Relaxed structures from a DFT study of these cases:
- a 2-atom Sn cluster on bare GaAs(110)
- a single Sn adatom on bare GaAs(110)
- a 3-atom Sn cluster on bare GaAs(110)
- a 4-atom Sn cluster on bare GaAs(110)
- a 5-atom Sn cluster on bare GaAs(110)
- a 6-atom Sn cluster on bare GaAs(110)

They can include metastable forms and reference structures, such as a clean host or a free molecule. Learned potentials proposed many of the starting structures, and made any amorphous part.

A slab (As30Ga30Sn3), relaxed in r2SCAN+rVV10 with the first 24 atoms held:
63
Lattice="11.9803 0 0 0 11.2952 0 0 0 27" pbc="T T F"
As 1.997 1.584 2
As 5.99 1.584 2
As 9.984 1.584 2
As 1.997 7.231 2
As 5.99 7.231 2
As 9.984 7.231 2
Ga 0 0.396 2.671
Ga 3.993 0.396 2.671
Ga 7.987 0.396 2.671
Ga 0 6.044 2.671
Ga 3.993 6.044 2.671
Ga 7.987 6.044 2.671
Ga 1.997 2.787 4.159
Ga 5.99 2.787 4.159
Ga 9.984 2.787 4.159
As 0 4.21 4.238
As 3.993 4.21 4.238
As 7.987 4.21 4.238
Ga 1.997 8.434 4.159
Ga 5.99 8.434 4.159
Ga 9.984 8.434 4.159
As 0 9.858 4.238
As 3.993 9.858 4.238
As 7.987 9.858 4.238
As 1.995 1.379 6.186
As 6.001 1.406 6.232
As 9.97 1.406 6.231
Ga 4.002 5.689 6.203
Ga 7.986 5.655 6.245
Ga 11.97 5.688 6.203
As 1.995 7.104 6.239
As 5.995 7.109 6.248
As 9.976 7.109 6.248
Ga 4.008 11.267 6.245
Ga 11.963 11.267 6.245
Ga 7.985 11.247 6.26
Ga 1.996 2.897 8.083
Ga 5.968 2.825 8.243
Ga 10.006 2.825 8.243
As 7.987 4.22 8.245
As 4 4.263 8.151
As 11.972 4.263 8.151
As 0.031 9.839 8.266
As 3.962 9.837 8.265
As 7.986 9.81 8.276
Ga 1.996 8.324 8.407
Ga 5.968 8.371 8.401
Ga 10.005 8.373 8.4
Ga 4.09 0.397 9.792
Ga 7.988 0.401 9.776
Ga 11.886 0.397 9.794
Ga 7.987 6.036 9.866
Ga 0.033 5.697 10.128
Ga 3.96 5.697 10.127
As 1.999 1.695 10.263
As 6.007 1.65 10.462
As 9.969 1.651 10.463
As 1.996 7.121 10.512
As 5.943 7.124 10.52
As 10.032 7.126 10.519
Sn 0.433 3.628 11.954
Sn 3.547 3.625 11.952
Sn 1.99 3.206 14.278

A slab (As30Ga30Sn3), relaxed in r2SCAN+rVV10 with the first 24 atoms held:
63
Lattice="11.9803 0 0 0 11.2952 0 0 0 27" pbc="T T F"
As 1.997 1.584 2
As 5.99 1.584 2
As 9.984 1.584 2
As 1.997 7.231 2
As 5.99 7.231 2
As 9.984 7.231 2
Ga 0 0.396 2.671
Ga 3.993 0.396 2.671
Ga 7.987 0.396 2.671
Ga 0 6.044 2.671
Ga 3.993 6.044 2.671
Ga 7.987 6.044 2.671
Ga 1.997 2.787 4.159
Ga 5.99 2.787 4.159
Ga 9.984 2.787 4.159
As 0 4.21 4.238
As 3.993 4.21 4.238
As 7.987 4.21 4.238
Ga 1.997 8.434 4.159
Ga 5.99 8.434 4.159
Ga 9.984 8.434 4.159
As 0 9.858 4.238
As 3.993 9.858 4.238
As 7.987 9.858 4.238
Ga 0.014 0.03 6.218
Ga 3.981 0.009 6.231
Ga 7.97 0.049 6.205
As 1.999 1.466 6.241
As 5.97 1.452 6.241
As 9.988 1.454 6.245
Ga 0.031 5.621 6.247
As 9.987 7.007 6.16
As 2.017 7.061 6.239
As 5.991 7.051 6.217
Ga 4.011 5.602 6.262
Ga 7.965 5.595 6.273
Ga 9.925 8.582 7.985
As 0.004 9.885 8.202
As 3.993 9.864 8.211
As 7.933 9.907 8.153
Ga 2.005 2.804 8.339
As 4.036 4.178 8.285
As 7.976 4.17 8.285
As 11.959 4.225 8.28
Ga 5.984 8.422 8.25
Ga 1.994 8.454 8.277
Ga 6.03 2.671 8.408
Ga 9.967 2.737 8.378
Ga 0.029 0.402 9.82
Ga 4.047 0.362 9.835
Ga 0.104 6.088 9.824
Ga 3.981 6.067 9.794
As 9.909 7.227 10.045
Ga 7.799 5.796 10.068
Ga 8.104 11.286 10.154
As 5.941 7.311 10.434
As 10.004 1.527 10.511
As 2.04 1.563 10.473
As 2.027 7.317 10.498
As 6.09 1.416 10.55
Sn 9.096 9.103 11.836
Sn 9.013 5.926 12.471
Sn 9.706 7.905 14.314

A slab (As30Ga30Sn3), relaxed in PBEsol with the first 24 atoms held:
63
Lattice="11.9803 0 0 0 11.2952 0 0 0 27" pbc="T T F"
As 1.997 1.584 2
As 5.99 1.584 2
As 9.984 1.584 2
As 1.997 7.231 2
As 5.99 7.231 2
As 9.984 7.231 2
Ga 0 0.396 2.671
Ga 3.993 0.396 2.671
Ga 7.987 0.396 2.671
Ga 0 6.044 2.671
Ga 3.993 6.044 2.671
Ga 7.987 6.044 2.671
Ga 1.997 2.787 4.159
Ga 5.99 2.787 4.159
Ga 9.984 2.787 4.159
As 0 4.21 4.238
As 3.993 4.21 4.238
As 7.987 4.21 4.238
Ga 1.997 8.434 4.159
Ga 5.99 8.434 4.159
Ga 9.984 8.434 4.159
As 0 9.858 4.238
As 3.993 9.858 4.238
As 7.987 9.858 4.238
Ga 8.022 0.032 6.221
Ga 3.975 0.069 6.179
As 6.006 1.44 6.235
As 1.958 1.458 6.245
Ga 3.97 5.619 6.25
As 5.995 7.024 6.194
As 1.984 7.052 6.214
As 9.982 7.074 6.249
As 10.013 1.469 6.253
Ga 8.012 5.614 6.259
Ga 11.968 5.625 6.261
Ga 11.974 11.269 6.263
Ga 5.996 8.625 8.015
As 3.972 9.945 8.139
As 4.001 4.159 8.211
Ga 2.057 8.434 8.232
As 8.042 9.905 8.23
Ga 9.973 2.831 8.342
As 7.949 4.223 8.262
As 0.029 4.253 8.313
Ga 9.976 8.379 8.347
As 0.004 9.819 8.276
Ga 2.007 2.734 8.377
Ga 5.985 2.708 8.365
Ga 7.947 0.436 9.841
Ga 11.968 0.408 9.814
Ga 11.87 6.086 9.937
Ga 4.019 5.669 10.099
Ga 3.921 0.033 10.169
Ga 7.999 5.699 10.227
As 5.863 7.5 10.258
As 2.112 7.172 10.373
As 1.995 1.536 10.519
As 5.906 1.51 10.536
As 9.969 1.604 10.486
As 9.871 7.277 10.58
Sn 3.9 8.995 11.678
Sn 5.941 5.173 11.904
Sn 6.269 7.932 12.928

A slab (As30Ga30Sn3), relaxed in rev-vdW-DF2 with the first 24 atoms held:
63
Lattice="11.9803 0 0 0 11.2952 0 0 0 27" pbc="T T F"
As 1.997 1.584 2
As 5.99 1.584 2
As 9.984 1.584 2
As 1.997 7.231 2
As 5.99 7.231 2
As 9.984 7.231 2
Ga 0 0.396 2.671
Ga 3.993 0.396 2.671
Ga 7.987 0.396 2.671
Ga 0 6.044 2.671
Ga 3.993 6.044 2.671
Ga 7.987 6.044 2.671
Ga 1.997 2.787 4.159
Ga 5.99 2.787 4.159
Ga 9.984 2.787 4.159
As 0 4.21 4.238
As 3.993 4.21 4.238
As 7.987 4.21 4.238
Ga 1.997 8.434 4.159
Ga 5.99 8.434 4.159
Ga 9.984 8.434 4.159
As 0 9.858 4.238
As 3.993 9.858 4.238
As 7.987 9.858 4.238
Ga 3.975 0.054 6.222
As 5.994 7.032 6.235
Ga 8.021 0.019 6.26
As 6.007 1.446 6.275
As 1.96 1.466 6.285
As 10.013 1.474 6.293
Ga 3.971 5.607 6.29
Ga 8.012 5.603 6.299
Ga 11.968 5.615 6.299
As 1.986 7.061 6.255
As 9.983 7.082 6.289
Ga 11.975 11.257 6.302
Ga 5.992 8.607 8.11
As 3.968 9.954 8.226
As 4.008 4.17 8.29
As 7.949 4.23 8.336
Ga 2.058 8.417 8.321
As 8.044 9.908 8.304
Ga 5.989 2.693 8.446
Ga 9.972 2.816 8.423
As 0.029 4.255 8.381
Ga 9.977 8.362 8.433
As 0.004 9.828 8.351
Ga 2.011 2.726 8.459
Ga 7.952 0.411 9.983
Ga 11.97 0.394 9.959
Ga 11.873 6.058 10.077
Ga 4.025 5.643 10.243
Ga 3.92 0.032 10.291
Ga 8.01 5.657 10.369
As 5.888 7.512 10.415
As 2.113 7.175 10.504
As 9.969 1.623 10.626
As 5.909 1.522 10.664
As 1.999 1.565 10.651
As 9.871 7.286 10.709
Sn 3.907 9.008 11.859
Sn 5.947 5.135 12.085
Sn 6.33 7.942 13.095

A slab (As30Ga30Sn3), relaxed in PBEsol with the first 24 atoms held:
63
Lattice="11.9803 0 0 0 11.2952 0 0 0 27" pbc="T T F"
As 1.997 1.584 2
As 5.99 1.584 2
As 9.984 1.584 2
As 1.997 7.231 2
As 5.99 7.231 2
As 9.984 7.231 2
Ga 0 0.396 2.671
Ga 3.993 0.396 2.671
Ga 7.987 0.396 2.671
Ga 0 6.044 2.671
Ga 3.993 6.044 2.671
Ga 7.987 6.044 2.671
Ga 1.997 2.787 4.159
Ga 5.99 2.787 4.159
Ga 9.984 2.787 4.159
As 0 4.21 4.238
As 3.993 4.21 4.238
As 7.987 4.21 4.238
Ga 1.997 8.434 4.159
Ga 5.99 8.434 4.159
Ga 9.984 8.434 4.159
As 0 9.858 4.238
As 3.993 9.858 4.238
As 7.987 9.858 4.238
As 1.997 1.373 6.179
As 6.005 1.41 6.236
As 9.969 1.41 6.236
Ga 4.004 5.698 6.2
Ga 7.987 5.659 6.249
Ga 11.97 5.698 6.2
As 1.997 7.115 6.249
Ga 4.013 11.268 6.249
Ga 11.961 11.268 6.249
As 5.999 7.12 6.256
As 9.976 7.12 6.256
Ga 7.987 11.244 6.269
Ga 1.997 2.893 8.074
As 3.999 4.266 8.148
As 11.975 4.266 8.148
Ga 5.966 2.824 8.253
Ga 10.008 2.824 8.253
As 7.987 4.221 8.25
As 0.035 9.835 8.27
As 3.959 9.835 8.27
As 7.987 9.817 8.297
Ga 1.997 8.312 8.435
Ga 5.971 8.371 8.419
Ga 10.002 8.371 8.419
Ga 4.101 0.412 9.785
Ga 7.986 0.445 9.773
Ga 11.873 0.412 9.786
Ga 7.986 6.047 9.863
Ga 0.035 5.688 10.13
Ga 3.957 5.688 10.13
As 1.997 1.706 10.257
As 5.994 1.69 10.493
As 9.979 1.689 10.493
As 1.996 7.108 10.546
As 5.934 7.123 10.542
As 10.038 7.123 10.542
Sn 0.416 3.562 11.9
Sn 3.569 3.561 11.899
Sn 1.993 3.231 14.213

A slab (As30Ga30Sn3), relaxed in rev-vdW-DF2 with the first 24 atoms held:
63
Lattice="11.9803 0 0 0 11.2952 0 0 0 27" pbc="T T F"
As 1.997 1.584 2
As 5.99 1.584 2
As 9.984 1.584 2
As 1.997 7.231 2
As 5.99 7.231 2
As 9.984 7.231 2
Ga 0 0.396 2.671
Ga 3.993 0.396 2.671
Ga 7.987 0.396 2.671
Ga 0 6.044 2.671
Ga 3.993 6.044 2.671
Ga 7.987 6.044 2.671
Ga 1.997 2.787 4.159
Ga 5.99 2.787 4.159
Ga 9.984 2.787 4.159
As 0 4.21 4.238
As 3.993 4.21 4.238
As 7.987 4.21 4.238
Ga 1.997 8.434 4.159
Ga 5.99 8.434 4.159
Ga 9.984 8.434 4.159
As 0 9.858 4.238
As 3.993 9.858 4.238
As 7.987 9.858 4.238
As 1.997 1.391 6.227
Ga 4.003 5.677 6.247
Ga 11.97 5.677 6.247
As 6.005 1.421 6.277
As 9.969 1.421 6.278
Ga 7.987 5.643 6.289
As 1.997 7.115 6.285
As 5.997 7.119 6.293
As 9.977 7.119 6.293
Ga 7.987 11.239 6.301
Ga 4.012 11.263 6.284
Ga 11.962 11.263 6.284
Ga 1.997 2.88 8.178
As 4 4.277 8.246
As 11.974 4.277 8.247
Ga 5.965 2.807 8.345
Ga 10.009 2.808 8.345
As 7.987 4.228 8.332
As 0.034 9.839 8.332
As 3.959 9.839 8.332
As 7.987 9.807 8.343
Ga 1.997 8.302 8.508
Ga 5.968 8.353 8.496
Ga 10.006 8.353 8.496
Ga 4.101 0.376 9.933
Ga 7.986 0.388 9.905
Ga 11.873 0.376 9.933
Ga 7.986 6.034 10.011
Ga 0.035 5.696 10.266
Ga 3.957 5.696 10.265
As 1.997 1.709 10.404
As 6.009 1.672 10.623
As 9.964 1.672 10.623
As 1.996 7.151 10.669
As 5.935 7.157 10.679
As 10.037 7.157 10.679
Sn 0.399 3.586 12.099
Sn 3.586 3.584 12.098
Sn 1.993 3.265 14.441

A slab (As30Ga30Sn4), relaxed in r2SCAN+rVV10 with the first 24 atoms held:
64
Lattice="11.9803 0 0 0 11.2952 0 0 0 27" pbc="T T F"
As 1.997 1.584 2
As 5.99 1.584 2
As 9.984 1.584 2
As 1.997 7.231 2
As 5.99 7.231 2
As 9.984 7.231 2
Ga 0 0.396 2.671
Ga 3.993 0.396 2.671
Ga 7.987 0.396 2.671
Ga 0 6.044 2.671
Ga 3.993 6.044 2.671
Ga 7.987 6.044 2.671
Ga 1.997 2.787 4.159
Ga 5.99 2.787 4.159
Ga 9.984 2.787 4.159
As 0 4.21 4.238
As 3.993 4.21 4.238
As 7.987 4.21 4.238
Ga 1.997 8.434 4.159
Ga 5.99 8.434 4.159
Ga 9.984 8.434 4.159
As 0 9.858 4.238
As 3.993 9.858 4.238
As 7.987 9.858 4.238
Ga 0.003 0.042 6.205
Ga 7.981 0.018 6.245
As 2.003 1.458 6.241
As 9.982 1.469 6.241
Ga 0.01 5.665 6.213
As 2.039 7.023 6.191
As 9.941 7.003 6.178
As 5.979 7.085 6.245
Ga 4.005 0.009 6.253
As 5.994 1.448 6.262
Ga 4.034 5.583 6.264
Ga 7.925 5.601 6.25
As 0.004 9.774 8.05
Ga 2.072 8.487 8.131
Ga 9.951 8.457 8.114
As 7.997 9.912 8.239
Ga 1.967 2.786 8.339
Ga 9.997 2.9 8.272
As 4.038 4.124 8.284
As 7.914 4.181 8.28
As 0.026 4.313 8.259
Ga 5.967 8.517 8.266
As 3.99 9.959 8.271
Ga 5.982 2.554 8.505
Ga 4.112 6 9.775
Ga 7.876 6.054 9.791
Ga 0.061 6.12 9.858
Ga 11.877 11.188 9.97
As 10.051 1.512 10.234
Ga 8.014 0.068 10.25
As 1.88 1.348 10.291
As 2.12 7.282 10.332
As 9.957 7.253 10.338
As 5.98 7.331 10.494
Ga 3.906 11.072 10.521
As 5.932 1.327 10.653
Sn 9.851 9.684 11.693
Sn 0.039 2.109 12.222
Sn 3.041 9.089 12.301
Sn 0.391 10.421 12.611

A slab (As30Ga30Sn4), relaxed in r2SCAN+rVV10 with the first 24 atoms held:
64
Lattice="11.9803 0 0 0 11.2952 0 0 0 27" pbc="T T F"
As 1.997 1.584 2
As 5.99 1.584 2
As 9.984 1.584 2
As 1.997 7.231 2
As 5.99 7.231 2
As 9.984 7.231 2
Ga 0 0.396 2.671
Ga 3.993 0.396 2.671
Ga 7.987 0.396 2.671
Ga 0 6.044 2.671
Ga 3.993 6.044 2.671
Ga 7.987 6.044 2.671
Ga 1.997 2.787 4.159
Ga 5.99 2.787 4.159
Ga 9.984 2.787 4.159
As 0 4.21 4.238
As 3.993 4.21 4.238
As 7.987 4.21 4.238
Ga 1.997 8.434 4.159
Ga 5.99 8.434 4.159
Ga 9.984 8.434 4.159
As 0 9.858 4.238
As 3.993 9.858 4.238
As 7.987 9.858 4.238
As 2.008 1.427 6.248
As 5.978 1.398 6.197
As 10.004 1.385 6.195
Ga 3.955 5.659 6.234
Ga 8.012 5.705 6.179
As 5.968 7.058 6.203
As 10.015 7.098 6.231
Ga 7.995 11.282 6.239
Ga 11.971 5.616 6.259
As 1.965 7.1 6.258
Ga 0.022 11.263 6.266
Ga 3.981 11.263 6.264
Ga 6.005 2.914 8.101
As 8.018 4.252 8.1
Ga 9.907 2.716 8.234
Ga 6.02 8.402 8.248
As 7.979 9.831 8.183
Ga 2.007 2.777 8.32
As 11.953 4.153 8.259
As 3.987 4.274 8.27
Ga 9.951 8.385 8.341
Ga 2.005 8.488 8.327
As 4.024 9.879 8.277
As 11.94 9.9 8.328
Ga 0.045 6.022 9.799
Ga 0.058 0.459 9.941
Ga 4.003 6.095 9.899
Ga 3.859 0.067 10.241
As 6.139 1.564 10.15
Ga 8.164 5.532 10.161
As 9.763 1.364 10.347
Ga 7.883 10.981 10.326
As 6.196 7.084 10.352
As 2.035 1.677 10.525
As 10.005 7.141 10.47
As 2 7.273 10.5
Sn 8.067 3.199 11.66
Sn 7.488 8.87 12.16
Sn 5.427 10.837 12.305
Sn 5.494 2.436 12.702

A slab (As30Ga30Sn4), relaxed in r2SCAN+rVV10 with the first 24 atoms held:
64
Lattice="11.9803 0 0 0 11.2952 0 0 0 27" pbc="T T F"
As 1.997 1.584 2
As 5.99 1.584 2
As 9.984 1.584 2
As 1.997 7.231 2
As 5.99 7.231 2
As 9.984 7.231 2
Ga 0 0.396 2.671
Ga 3.993 0.396 2.671
Ga 7.987 0.396 2.671
Ga 0 6.044 2.671
Ga 3.993 6.044 2.671
Ga 7.987 6.044 2.671
Ga 1.997 2.787 4.159
Ga 5.99 2.787 4.159
Ga 9.984 2.787 4.159
As 0 4.21 4.238
As 3.993 4.21 4.238
As 7.987 4.21 4.238
Ga 1.997 8.434 4.159
Ga 5.99 8.434 4.159
Ga 9.984 8.434 4.159
As 0 9.858 4.238
As 3.993 9.858 4.238
As 7.987 9.858 4.238
Ga 3.959 0.074 6.178
Ga 8.022 0.074 6.177
As 5.99 1.44 6.223
As 10.028 1.474 6.25
As 1.991 7.039 6.229
As 5.99 7.003 6.169
As 9.99 7.039 6.228
As 1.953 1.474 6.25
Ga 0 5.605 6.274
Ga 3.975 5.598 6.266
Ga 8.005 5.598 6.266
Ga 0 11.267 6.268
Ga 5.991 8.627 7.943
As 3.971 9.953 8.117
As 8.01 9.953 8.117
As 4.037 4.139 8.245
As 7.944 4.139 8.245
Ga 9.92 8.45 8.226
Ga 2.061 8.45 8.227
As 0 9.817 8.285
Ga 5.99 2.604 8.408
Ga 2.006 2.752 8.396
Ga 9.975 2.752 8.395
As 0 4.263 8.358
Ga 0 0.387 9.86
Ga 0.001 6.126 9.981
Ga 3.972 0.034 10.152
Ga 8.009 0.034 10.153
Ga 3.965 5.565 10.198
Ga 8.015 5.565 10.198
As 5.991 7.786 10.237
As 2.181 7.238 10.424
As 9.8 7.237 10.423
As 2.026 1.503 10.508
As 9.955 1.504 10.507
As 5.99 1.397 10.552
Sn 4.165 9.068 11.768
Sn 7.819 9.067 11.767
Sn 5.99 5.559 11.927
Sn 5.992 7.848 13.842

A slab (As30Ga30Sn4), relaxed in PBEsol with the first 24 atoms held:
64
Lattice="11.9803 0 0 0 11.2952 0 0 0 27" pbc="T T F"
As 1.997 1.584 2
As 5.99 1.584 2
As 9.984 1.584 2
As 1.997 7.231 2
As 5.99 7.231 2
As 9.984 7.231 2
Ga 0 0.396 2.671
Ga 3.993 0.396 2.671
Ga 7.987 0.396 2.671
Ga 0 6.044 2.671
Ga 3.993 6.044 2.671
Ga 7.987 6.044 2.671
Ga 1.997 2.787 4.159
Ga 5.99 2.787 4.159
Ga 9.984 2.787 4.159
As 0 4.21 4.238
As 3.993 4.21 4.238
As 7.987 4.21 4.238
Ga 1.997 8.434 4.159
Ga 5.99 8.434 4.159
Ga 9.984 8.434 4.159
As 0 9.858 4.238
As 3.993 9.858 4.238
As 7.987 9.858 4.238
Ga 0.002 0.046 6.207
Ga 7.98 0.021 6.247
As 2.004 1.463 6.248
As 9.981 1.475 6.248
Ga 0.008 5.668 6.216
As 2.04 7.025 6.192
As 9.939 7.007 6.18
Ga 4.005 0.012 6.254
As 5.994 1.454 6.268
Ga 4.035 5.586 6.268
Ga 7.921 5.605 6.253
As 5.978 7.093 6.25
As 0.005 9.769 8.049
Ga 2.077 8.482 8.139
Ga 9.948 8.45 8.127
As 7.997 9.915 8.248
Ga 9.993 2.902 8.283
As 4.04 4.12 8.286
As 7.908 4.184 8.285
As 0.028 4.312 8.264
Ga 5.965 8.517 8.277
As 3.989 9.968 8.281
Ga 1.967 2.781 8.356
Ga 5.983 2.548 8.517
Ga 4.117 6.011 9.765
Ga 7.861 6.074 9.785
Ga 0.056 6.135 9.854
Ga 11.883 11.186 9.969
As 10.057 1.512 10.248
Ga 8.009 0.079 10.252
As 1.885 1.345 10.314
As 2.124 7.289 10.345
As 9.947 7.261 10.359
As 5.968 7.358 10.519
Ga 3.914 11.071 10.534
As 5.928 1.339 10.675
Sn 9.86 9.704 11.683
Sn 0.034 2.095 12.232
Sn 3.046 9.082 12.298
Sn 0.406 10.419 12.617

A slab (As30Ga30Sn4), relaxed in rev-vdW-DF2 with the first 24 atoms held:
64
Lattice="11.9803 0 0 0 11.2952 0 0 0 27" pbc="T T F"
As 1.997 1.584 2
As 5.99 1.584 2
As 9.984 1.584 2
As 1.997 7.231 2
As 5.99 7.231 2
As 9.984 7.231 2
Ga 0 0.396 2.671
Ga 3.993 0.396 2.671
Ga 7.987 0.396 2.671
Ga 0 6.044 2.671
Ga 3.993 6.044 2.671
Ga 7.987 6.044 2.671
Ga 1.997 2.787 4.159
Ga 5.99 2.787 4.159
Ga 9.984 2.787 4.159
As 0 4.21 4.238
As 3.993 4.21 4.238
As 7.987 4.21 4.238
Ga 1.997 8.434 4.159
Ga 5.99 8.434 4.159
Ga 9.984 8.434 4.159
As 0 9.858 4.238
As 3.993 9.858 4.238
As 7.987 9.858 4.238
As 2.042 7.039 6.235
As 9.938 7.02 6.224
Ga 0.001 0.026 6.254
Ga 7.98 0 6.292
As 2.002 1.463 6.284
As 5.994 1.454 6.307
As 9.98 1.475 6.282
Ga 4.036 5.579 6.303
Ga 7.92 5.598 6.288
Ga 0.009 5.664 6.252
As 5.977 7.105 6.292
Ga 4.003 11.287 6.298
Ga 9.949 8.435 8.223
Ga 2.08 8.476 8.228
As 0.004 9.782 8.154
As 4.043 4.12 8.348
As 7.9 4.181 8.343
As 0.031 4.315 8.325
As 7.998 9.923 8.341
Ga 1.966 2.763 8.432
Ga 9.994 2.892 8.353
Ga 5.963 8.507 8.365
As 3.992 9.985 8.379
Ga 5.98 2.529 8.596
Ga 4.122 5.977 9.904
Ga 7.859 6.033 9.925
Ga 0.055 6.085 10.006
Ga 11.879 11.184 10.12
Ga 8.001 0.071 10.396
As 10.048 1.539 10.371
As 1.89 1.368 10.45
As 9.947 7.247 10.491
As 2.123 7.28 10.47
As 5.972 7.356 10.652
Ga 3.924 11.058 10.689
As 5.924 1.371 10.811
Sn 9.839 9.693 11.873
Sn 0.027 2.19 12.372
Sn 3.056 9.053 12.479
Sn 0.406 10.469 12.804

A slab (As30Ga30Sn4), relaxed in PBEsol with the first 24 atoms held:
64
Lattice="11.9803 0 0 0 11.2952 0 0 0 27" pbc="T T F"
As 1.997 1.584 2
As 5.99 1.584 2
As 9.984 1.584 2
As 1.997 7.231 2
As 5.99 7.231 2
As 9.984 7.231 2
Ga 0 0.396 2.671
Ga 3.993 0.396 2.671
Ga 7.987 0.396 2.671
Ga 0 6.044 2.671
Ga 3.993 6.044 2.671
Ga 7.987 6.044 2.671
Ga 1.997 2.787 4.159
Ga 5.99 2.787 4.159
Ga 9.984 2.787 4.159
As 0 4.21 4.238
As 3.993 4.21 4.238
As 7.987 4.21 4.238
Ga 1.997 8.434 4.159
Ga 5.99 8.434 4.159
Ga 9.984 8.434 4.159
As 0 9.858 4.238
As 3.993 9.858 4.238
As 7.987 9.858 4.238
Ga 3.958 0.081 6.177
Ga 8.022 0.081 6.177
As 5.99 1.449 6.23
As 1.99 7.044 6.233
As 5.99 6.995 6.158
As 9.99 7.044 6.233
As 1.95 1.484 6.259
As 10.03 1.485 6.259
Ga 0 5.605 6.28
Ga 3.97 5.595 6.268
Ga 8.01 5.596 6.268
Ga 0 11.271 6.272
Ga 5.99 8.622 7.929
As 3.976 9.958 8.126
As 8.004 9.958 8.126
Ga 2.063 8.453 8.237
Ga 9.917 8.453 8.237
As 4.039 4.142 8.256
As 7.941 4.143 8.256
As 0 9.819 8.29
Ga 5.99 2.602 8.426
Ga 2.004 2.756 8.415
Ga 9.976 2.756 8.415
As 0 4.271 8.372
Ga 0 0.396 9.857
Ga -0.001 6.158 9.989
Ga 3.972 0.041 10.161
Ga 8.007 0.042 10.16
Ga 3.988 5.607 10.195
Ga 7.99 5.608 10.194
As 5.991 7.763 10.226
As 2.196 7.271 10.442
As 9.784 7.271 10.443
As 2.025 1.511 10.533
As 9.954 1.511 10.533
As 5.99 1.411 10.582
Sn 4.163 9.067 11.755
Sn 7.818 9.069 11.757
Sn 5.989 5.54 11.956
Sn 5.99 7.864 13.812

A slab (As30Ga30Sn4), relaxed in rev-vdW-DF2 with the first 24 atoms held:
64
Lattice="11.9803 0 0 0 11.2952 0 0 0 27" pbc="T T F"
As 1.997 1.584 2
As 5.99 1.584 2
As 9.984 1.584 2
As 1.997 7.231 2
As 5.99 7.231 2
As 9.984 7.231 2
Ga 0 0.396 2.671
Ga 3.993 0.396 2.671
Ga 7.987 0.396 2.671
Ga 0 6.044 2.671
Ga 3.993 6.044 2.671
Ga 7.987 6.044 2.671
Ga 1.997 2.787 4.159
Ga 5.99 2.787 4.159
Ga 9.984 2.787 4.159
As 0 4.21 4.238
As 3.993 4.21 4.238
As 7.987 4.21 4.238
Ga 1.997 8.434 4.159
Ga 5.99 8.434 4.159
Ga 9.984 8.434 4.159
As 0 9.858 4.238
As 3.993 9.858 4.238
As 7.987 9.858 4.238
Ga 3.963 0.056 6.226
Ga 8.017 0.057 6.226
As 5.99 7.015 6.21
As 1.954 1.483 6.296
As 5.99 1.452 6.269
As 10.026 1.483 6.296
Ga 0 5.601 6.315
Ga 3.973 5.592 6.303
Ga 8.007 5.592 6.303
As 1.991 7.058 6.273
As 9.989 7.058 6.273
Ga 0 11.256 6.312
Ga 5.99 8.589 8.065
As 3.979 9.964 8.224
As 8.001 9.964 8.223
As 7.939 4.15 8.317
As 4.041 4.15 8.318
Ga 2.064 8.438 8.327
Ga 9.916 8.438 8.327
As 0 4.265 8.425
As 0 9.829 8.372
Ga 5.99 2.593 8.5
Ga 2.008 2.743 8.484
Ga 9.973 2.742 8.484
Ga 0 0.392 10.002
Ga 0 6.109 10.119
Ga 3.971 0.048 10.291
Ga 8.009 0.048 10.29
Ga 3.973 5.555 10.326
Ga 8.007 5.554 10.326
As 5.99 7.755 10.413
As 2.184 7.256 10.568
As 9.795 7.256 10.568
As 5.99 1.445 10.707
As 9.952 1.55 10.662
As 2.029 1.55 10.662
Sn 4.135 9.073 11.947
Sn 7.845 9.073 11.947
Sn 5.99 5.447 12.111
Sn 5.99 7.808 14.005

A slab (As30Ga30Sn5), relaxed in r2SCAN+rVV10 with the first 24 atoms held:
65
Lattice="11.9803 0 0 0 11.2952 0 0 0 27" pbc="T T F"
As 1.997 1.584 2
As 5.99 1.584 2
As 9.984 1.584 2
As 1.997 7.231 2
As 5.99 7.231 2
As 9.984 7.231 2
Ga 0 0.396 2.671
Ga 3.993 0.396 2.671
Ga 7.987 0.396 2.671
Ga 0 6.044 2.671
Ga 3.993 6.044 2.671
Ga 7.987 6.044 2.671
Ga 1.997 2.787 4.159
Ga 5.99 2.787 4.159
Ga 9.984 2.787 4.159
As 0 4.21 4.238
As 3.993 4.21 4.238
As 7.987 4.21 4.238
Ga 1.997 8.434 4.159
Ga 5.99 8.434 4.159
Ga 9.984 8.434 4.159
As 0 9.858 4.238
As 3.993 9.858 4.238
As 7.987 9.858 4.238
Ga 0.008 0.006 6.247
Ga 3.97 0.011 6.243
Ga 7.996 0.042 6.203
As 5.985 1.439 6.228
Ga 7.986 5.664 6.211
As 5.957 7.028 6.187
As 10.024 7.014 6.182
As 2.017 7.079 6.245
As 1.99 1.448 6.262
As 9.997 1.46 6.25
Ga 0.061 5.599 6.262
Ga 3.964 5.584 6.268
Ga 5.889 8.468 8.143
As 7.947 9.784 8.065
Ga 6.097 2.847 8.247
As 7.988 4.374 8.247
Ga 9.954 8.387 8.179
As 11.949 9.847 8.214
Ga 9.945 2.924 8.258
As 3.982 4.143 8.298
As 0.073 4.172 8.293
Ga 2.027 8.503 8.267
As 3.993 9.971 8.255
Ga 2.032 2.584 8.483
Ga 0.072 6.044 9.82
Ga 3.906 6.032 9.808
Ga 8.104 11.133 10.019
Ga 0.073 0.009 10.194
As 9.99 1.421 10.196
As 6.112 1.481 10.304
As 9.894 7.064 10.33
As 5.918 7.289 10.293
Ga 7.779 5.552 10.435
As 1.992 7.314 10.48
Ga 4.084 11.097 10.504
As 2.074 1.35 10.646
Sn 10.287 9.453 11.558
Sn 6.386 3.78 12.028
Sn 4.934 9.052 12.227
Sn 8.261 1.64 12.316
Sn 7.758 10.04 12.583
